First-principles data

Ta [Im-3m], solute Ni atoms; optB86b-vdW on r2SCAN geometries (remark: the same calculation in r2SCAN missed its lab check on differences between solutes); equilibrium activation energy of diffusion by vacancies, from its most stable site 4.12 eV
W [Im-3m], solute Ag atoms; optB86b-vdW on r2SCAN geometries (remark: the same calculation in r2SCAN missed its lab check on differences between solutes); equilibrium activation energy of diffusion by vacancies, from its most stable site 4.48 eV
Cu [Fm-3m], solute Ir atoms; optB86b-vdW on r2SCAN geometries (remark: the same calculation in r2SCAN missed its lab check on differences between solutes); equilibrium activation energy of diffusion by vacancies, from its most stable site 2.52 eV
Ir [Fm-3m], dissolved Fe; r2SCAN (remark: this method missed its lab check on differences between solutes); equilibrium activation energy of diffusion by vacancies, from its most stable site 4.12 eV
Os [P6_3/mmc], solute Mo atoms; optB86b-vdW on r2SCAN geometries (remark: the same calculation in r2SCAN missed its lab check on differences between solutes); equilibrium activation energy of diffusion by vacancies, from its most stable site 6.41 eV
Rh [Fm-3m], solute Ir atoms; optB86b-vdW on r2SCAN geometries (remark: the same calculation in r2SCAN missed its lab check on differences between solutes); equilibrium activation energy of diffusion by vacancies, from its most stable site 4.28 eV
Ru [P63/mmc], dissolved Hf; RPBE on r2SCAN geometries (remark: the same calculation in r2SCAN missed its lab check on differences between solutes); equilibrium activation energy of diffusion by vacancies, from its most stable site 4.39 eV
Hf [P6_3/mmc], solute Co atoms; PBEsol on r2SCAN geometries (remark: the same calculation in r2SCAN missed its lab check on differences between solutes; this route is in doubt); equilibrium activation energy of diffusion by vacancies, from its most stable site 3.04 eV
Mo [Im-3m], dissolved Ag; RPBE on r2SCAN geometries (remark: the same calculation in r2SCAN missed its lab check on differences between solutes); equilibrium activation energy of diffusion by vacancies, from its most stable site 3.48 eV
Ti [P6_3/mmc], solute Cu atoms; RPBE on r2SCAN geometries (remark: the same calculation in r2SCAN missed its lab check on differences between solutes); equilibrium activation energy of diffusion by vacancies, from its most stable site 2.78 eV
Nb [Im-3m], solute Ru atoms; optB86b-vdW on r2SCAN geometries (remark: the same calculation in r2SCAN missed its lab check on differences between solutes); equilibrium activation energy of diffusion by vacancies, from its most stable site 4.27 eV
Re [P6_3/mmc], solute Ni atoms; optB86b-vdW on r2SCAN geometries (remark: the same calculation in r2SCAN missed its lab check on differences between solutes); equilibrium activation energy of diffusion by vacancies, from its most stable site 5.10 eV
Zr [P6_3/mmc], solute Ag atoms; optB86b-vdW on r2SCAN geometries (remark: the same calculation in r2SCAN missed its lab check on differences between solutes); equilibrium activation energy of diffusion by vacancies, from its most stable site 2.90 eV